Computed values

Calculations on Zn diffusion along the Σ5 (310)[001] symmetric tilt grain boundary in fcc Cu with RPBE (remark: the same calculation in r2SCAN missed its lab check) yield a segregation energy relative to the most stable site in bulk Cu (negative = favourable) of -0.17 eV.